Calculated properties

crystal, theory, remark, result
ZrC(110) covered by Ru(0001), r2SCAN+rVV10, -, interfacial cleavage energy 4.55 J/m2; Wad (capped at 2γ_metal) 4.55 J/m2; Young–Dupré contact angle 66 deg
P4/mbm YB4(001) on I41md NbP(001), r2SCAN+rVV10, the work of separation and contact potential missed their lab checks, work of separation (WoS) 2.84 J/m2; work function difference (film minus the substrate) 0.07 eV
hexagonal MoS2(0001) on hexagonal CaAgAs(10-10), r2SCAN+rVV10, -, work of separation (WoS) 0.65 J/m2; shortest distance across the interface 2.92 Å
trigonal SiO2(01-11) on orthorhombic Ca2SiO4(100), r2SCAN+rVV10, -, work of separation (WoS) 1.22 J/m2; interface dipole (ID) 2.07 eV
tetragonal TaAs(001) on orthorhombic Zr3AlN(010), r2SCAN+rVV10, the work of separation and contact potential missed their lab checks, work of separation (WoS) 3.14 J/m2
P42/nmc HfO2(001) on Cmc21 SrBi2Ta2O9(100), r2SCAN+rVV10, -, work of separation (WoS) 1.72 J/m2
hexagonal NiSb(0001) on tetragonal Ti2N(110), r2SCAN+rVV10, the work of separation and contact potential missed their lab checks, work of separation (WoS) 3.81 J/m2; work function difference (film minus the substrate) 1.03 eV
tetragonal NbP(001) on hexagonal LiPd(0001), r2SCAN+rVV10, the work of separation and contact potential missed their lab checks, work of separation (WoS) 2.72 J/m2; shortest distance across the interface 2.33 Å; work function difference (film minus the substrate) -0.64 eV
hexagonal MoN(10-10) on rhombohedral NaLuS2(10-14), r2SCAN+rVV10, this method failed a lab check: work of separation, work of separation (WoS) 0.73 J/m2
monoclinic NbAs2(20-1) on monoclinic B4C(010), r2SCAN+rVV10, this method failed a lab check: work of separation, work of separation (WoS) 2.25 J/m2
C-type Lu2O3(100) on pyrochlore La2Sn2O7(100), r2SCAN+rVV10, -, work of separation (WoS) 3.15 J/m2
L12 Ni3Si(110) on α-V3S(101), r2SCAN+rVV10, -, work of separation (WoS) 4.35 J/m2; shortest distance across the interface 2.09 Å; work function difference (film minus the substrate) 0.66 eV
P213 PtAl(111) on P-3m1 Pr2O2Se(0001), r2SCAN+rVV10, this method failed a lab check: work of separation, work of separation (WoS) 1.49 J/m2
B20 PdGa(110) on trigonal GeO2(10-11), r2SCAN+rVV10, this method failed a lab check: work of separation, work of separation (WoS) 1.33 J/m2
P42/mbc PdSe(001) on I41/a BaMoO4(001), r2SCAN+rVV10, -, work of separation (WoS) 0.47 J/m2
monoclinic CuAl(11-2) on tetragonal NbAs(001), r2SCAN+rVV10, the work of separation and contact potential missed their lab checks, work of separation (WoS) 1.63 J/m2; work function difference (film minus the substrate) -0.12 eV